Calculations on HfZr₂B₆ (P6/mmm, hexagonal) with hybrid DFT (HSE06) yield an elastic constant C33 of 473.0 GPa, an elastic constant C44 of 277.7 GPa, a Poisson's ratio (Hill average) of 0.121, a longitudinal speed of sound in a polycrystal of 8.767 km/s, a transverse speed of sound in a polycrystal of 5.757 km/s and an elastic Debye temperature of 869.6 K. Calculations on Pt₉Al₂Sn (P3̄m1, trigonal) with hybrid DFT (HSE06) yield an elastic constant C33 of 368.4 GPa, an elastic constant C44 of 82.30 GPa, a Poisson's ratio (Hill average) of 0.338, a longitudinal speed of sound in a polycrystal of 4.510 km/s, a transverse speed of sound in a polycrystal of 2.231 km/s and an elastic Debye temperature of 301.5 K. With DFT (PBEsol), we obtain for Al₄P₂BiSb (P4̄m2, tetragonal) an elastic constant C33 of 94.78 GPa, an elastic constant C44 of 41.15 GPa, a Poisson's ratio (Hill average) of 0.278, a longitudinal speed of sound in a polycrystal of 5.115 km/s, a transverse speed of sound in a polycrystal of 2.837 km/s and an elastic Debye temperature of 321.8 K. With DFT (PBEsol), we obtain for BeAgVO4 (I-4) an elastic constant C33 of 102.6 GPa, an elastic constant C44 of 26.86 GPa, a Poisson's ratio (Hill average) of 0.335, a longitudinal speed of sound in a polycrystal of 5.221 km/s, a transverse speed of sound in a polycrystal of 2.598 km/s and an elastic Debye temperature of 372.0 K. With DFT (PBEsol), we obtain for Nb₄WC₂N₃ (P6̄m2, hexagonal) an elastic constant C33 of 837.8 GPa, an elastic constant C44 of 215.6 GPa, a Poisson's ratio (Hill average) of 0.243, a longitudinal speed of sound in a polycrystal of 8.009 km/s, a transverse speed of sound in a polycrystal of 4.666 km/s and an elastic Debye temperature of 699.6 K. With DFT (PBEsol), we obtain for LaPdSi (I41md) an elastic constant C33 of 167.3 GPa, an elastic constant C44 of 27.63 GPa, a Poisson's ratio (Hill average) of 0.359, a longitudinal speed of sound in a polycrystal of 4.573 km/s, a transverse speed of sound in a polycrystal of 2.145 km/s and an elastic Debye temperature of 257.8 K. With DFT (PBEsol), we obtain for Ti₂VC₂Si (P6̄m2, hexagonal) an elastic constant C33 of 370.5 GPa, an elastic constant C44 of 182.4 GPa, a Poisson's ratio (Hill average) of 0.228, a longitudinal speed of sound in a polycrystal of 9.021 km/s, a transverse speed of sound in a polycrystal of 5.352 km/s and an elastic Debye temperature of 788.9 K. Calculations on TaVN₂ (P321, trigonal) with DFT (PBEsol) yield an elastic constant C33 of 677.4 GPa, an elastic constant C44 of 185.0 GPa, a Poisson's ratio (Hill average) of 0.260, a longitudinal speed of sound in a polycrystal of 7.261 km/s, a transverse speed of sound in a polycrystal of 4.134 km/s and an elastic Debye temperature of 630.2 K. Calculations on MnTlSn (I4mm) with DFT (PBEsol) yield an elastic constant C33 of 53.53 GPa, an elastic constant C44 of -13.84 GPa and a largest spin moment on one atom of 3.646 μB. Calculations on RbCdTlCl6 (P312) with DFT (PBEsol) yield an elastic constant C33 of 13.82 GPa, an elastic constant C44 of 6.17 GPa, a Poisson's ratio (Hill average) of 0.334, a longitudinal speed of sound in a polycrystal of 2.526 km/s, a transverse speed of sound in a polycrystal of 1.261 km/s and an elastic Debye temperature of 133.0 K. Calculations on La2Ni2GeSi (P-6m2) with DFT (PBEsol) yield an elastic constant C33 of 126.6 GPa, an elastic constant C44 of 32.37 GPa, a Drude plasma energy (mean over directions) of 4.188 eV, a Drude plasma energy (in the basal plane) of 4.795 eV, a Drude plasma energy (along c) of 2.573 eV and a resistivity times mean free path, ρλ (mean over directions) of 11.34 10⁻¹⁶ Ω m². Calculations on Rb₄Na₂PAs (P6̄m2, hexagonal) with DFT (PBEsol) yield an elastic constant C33 of 19.47 GPa, an elastic constant C44 of 9.73 GPa, a Poisson's ratio (Hill average) of 0.251, a longitudinal speed of sound in a polycrystal of 3.011 km/s, a transverse speed of sound in a polycrystal of 1.737 km/s and an elastic Debye temperature of 177.2 K. Calculations on Y₃PdAg₂ (P4/mmm, tetragonal) with DFT (PBEsol) yield an elastic constant C33 of 116.1 GPa, an elastic constant C44 of 34.97 GPa, a Poisson's ratio (Hill average) of 0.335, a longitudinal speed of sound in a polycrystal of 4.111 km/s, a transverse speed of sound in a polycrystal of 2.047 km/s and an elastic Debye temperature of 243.2 K. Calculations on LaCu₂GeSi (I4mm, tetragonal) with hybrid DFT (HSE06) yield an elastic constant C33 of 151.7 GPa, an elastic constant C44 of 82.75 GPa, a Poisson's ratio (Hill average) of 0.237, a longitudinal speed of sound in a polycrystal of 5.250 km/s, a transverse speed of sound in a polycrystal of 3.083 km/s and an elastic Debye temperature of 390.6 K. With DFT (PBEsol), we obtain for BaAg₂PtAu (I4mm, tetragonal) an elastic constant C33 of 133.1 GPa, an elastic constant C44 of 24.39 GPa, a Drude plasma energy (mean over directions) of 4.399 eV, a Drude plasma energy (in the basal plane) of 4.048 eV, a Drude plasma energy (along c) of 5.028 eV and a resistivity times mean free path, ρλ (mean over directions) of 18.66 10⁻¹⁶ Ω m². With hybrid DFT (HSE06), we obtain for CaTiPt₂Ge (I4̄m2, tetragonal) an elastic constant C33 of 196.8 GPa, an elastic constant C44 of 35.16 GPa, a Poisson's ratio (Hill average) of 0.406, a longitudinal speed of sound in a polycrystal of 4.056 km/s, a transverse speed of sound in a polycrystal of 1.615 km/s and an elastic Debye temperature of 204.3 K. With DFT-LDA, we obtain for AgZn₂GaS₄ (I4̄2m, tetragonal) an elastic constant C33 of 106.3 GPa, an elastic constant C44 of 41.81 GPa, a Poisson's ratio (Hill average) of 0.337, a longitudinal speed of sound in a polycrystal of 5.180 km/s, a transverse speed of sound in a polycrystal of 2.570 km/s and an elastic Debye temperature of 318.6 K. Calculations on Ca2RhGaN (P4/mmm) with DFT (PBEsol) yield an elastic constant C33 of 313.6 GPa, an elastic constant C44 of 45.76 GPa, a Poisson's ratio (Hill average) of 0.272, a longitudinal speed of sound in a polycrystal of 5.401 km/s, a transverse speed of sound in a polycrystal of 3.021 km/s and an elastic Debye temperature of 379.4 K. Calculations on KMg₂BO₃Cl₂ (R32, rhombohedral) with DFT (PBEsol) yield an elastic constant C33 of 25.70 GPa, an elastic constant C44 of 6.65 GPa, a highest zone-centre vibration of the computed cell of 1262 cm⁻¹, a Poisson's ratio (Hill average) of 0.300, a longitudinal speed of sound in a polycrystal of 5.076 km/s and a transverse speed of sound in a polycrystal of 2.714 km/s. Calculations on LuRhAu₂ (P4/mmm, tetragonal) with hybrid DFT (HSE06) yield an elastic constant C33 of 217.0 GPa, an elastic constant C44 of 87.37 GPa, a Poisson's ratio (Hill average) of 0.349, a longitudinal speed of sound in a polycrystal of 3.660 km/s, a transverse speed of sound in a polycrystal of 1.763 km/s and an elastic Debye temperature of 226.9 K. Calculations on Cd₂Zn₂STe₃ (P3m1, trigonal) with AM05 yield an elastic constant C33 of 96.50 GPa, an elastic constant C44 of 13.19 GPa, a Poisson's ratio (Hill average) of 0.362, a longitudinal speed of sound in a polycrystal of 3.587 km/s, a transverse speed of sound in a polycrystal of 1.669 km/s and an elastic Debye temperature of 182.9 K. With DFT (PBEsol), we obtain for Zn₃S₂Te (P3m1, trigonal) an elastic constant C33 of 125.1 GPa, an elastic constant C44 of 24.60 GPa, a Poisson's ratio (Hill average) of 0.306, a longitudinal speed of sound in a polycrystal of 4.641 km/s, a transverse speed of sound in a polycrystal of 2.455 km/s and an elastic Debye temperature of 291.9 K. Calculations on Ir2InGa (P4/mmm) with hybrid DFT (HSE06) yield an elastic constant C33 of 294.2 GPa, an elastic constant C44 of 86.59 GPa, a Poisson's ratio (Hill average) of 0.328, a longitudinal speed of sound in a polycrystal of 4.654 km/s, a transverse speed of sound in a polycrystal of 2.353 km/s and an elastic Debye temperature of 317.0 K. With DFT (r2SCAN), we obtain for Pd₃SnSe₅ (R3, rhombohedral) an elastic constant C33 of 78.80 GPa, an elastic constant C44 of 17.02 GPa, a Poisson's ratio (Hill average) of 0.354, a longitudinal speed of sound in a polycrystal of 3.393 km/s, a transverse speed of sound in a polycrystal of 1.611 km/s and an elastic Debye temperature of 197.3 K.